Computed values

Compound  Symmetry  Case  Method  Remark  Result
Mg₂HgZnSe₄  Pmm2, No. 25  -  DFT (LDA)  doubtful  mean electronic relative permittivity 6.972; long-wavelength refractive index (mean over directions) 2.640
nitratine (NaNO3)  R-3c  -  hybrid DFT (HSE06)  -  calculated smallest direct gap 5.383 eV
Mg₃CdZn₂S₆  P3m1, No. 156  -  DFT (r2SCAN)  -  calculated smallest direct gap 2.407 eV
FrNa₂AsS₄  I4̄2m, No. 121  +1.5% biaxial strain in the (100) plane  r2SCANh  -  calculated band gap 3.2 eV
MgLuNi2P2  P-3m1  -  DFT (r2SCAN)  -  formation energy -1.0 eV/atom
Zn₄SeTe₃  P4̄m2, No. 115  -  LAK  -  calculated smallest direct gap 1.903 eV
MgPb₂S₂Se  Immm, No. 71  -  LAK  -  volume 26 Å³/atom
NbV2C2  R-3m  -  DFT (PBEsol)  -  formation energy -0.6 eV/atom
LiAg₂Ga₃O₆  C2/m, No. 12  -  r2SCAN+D4  -  formation energy -1.6 eV/atom
GaBNP  P3m1  at 4 GPa  r2SCAN+D3(BJ)  -  volume 12 Å³/atom
AuInTe₄  C2/m, No. 12  +1.5% biaxial strain in the (001) plane  optB86b-vdW  -  calculated band gap 0.0 eV
ZnSiN2  I-42d  -  hybrid DFT (HSE06)  -  calculated band gap 4.6 eV